HISS+SOC predicts that monoclinic Zn3SeTe2 [Cc] has an electron effective mass of 0.13 m_e.
revTPSS predicts that tetragonal Ga2VPO8 [P-4] has an electron effective mass of 2.87 m_e.
HSE06 predicts that rhombohedral PdPbF6 [R-3m] has an electron effective mass of 0.69 m_e.
GGA-PBEsol predicts that Y4GaScN6 [C2/m] has an electron effective mass of 0.25 m_e.
r²SCAN+SOC predicts that rhombohedral Cs3K2AuAs2 [R-3m] has an electron effective mass of 0.24 m_e.
GGA-PBEsol predicts that orthorhombic BaYAuTe3 [Cmcm] has an electron effective mass of 0.59 m_e.
GGA-PBEsol gives tetragonal RbNa2SbO4 [I-42m] an electron effective mass of 0.44 m_e.
TPSS predicts that tetragonal CsRb3Mg4P4 [I4mm] has an electron effective mass of 0.20 m_e.
HSE06 predicts that monoclinic MgAg2GeSe4 [C2] has an electron effective mass of 0.15 m_e.
r²SCAN+D3(BJ) gives monoclinic Ca5As4P4 [C2/m] an electron effective mass of 0.45 m_e.
r²SCAN gives trigonal Cs3ClBr2 [P-3m1] an electron effective mass of 0.40 m_e.
r²SCAN gives tetragonal Ti4Fe2PdPtSb4 [I-4] (remark: doubtful) an electron effective mass of 1.99 m_e.
vdW-DF-cx gives a sheet of ZrSe2 [R-3m] (1 layer) an electron effective mass of 0.38 m_e.
SG4 predicts that monoclinic BaHfSn2O7 [C2] has an electron effective mass of 0.39 m_e.
GGA-PBEsol gives rhombohedral SrCO3 (strontium carbonate) [R32] an electron effective mass of 0.68 m_e.
LDA predicts that monoclinic Li2Mg3CdSc2Te8 [C2] has an electron effective mass of 0.61 m_e.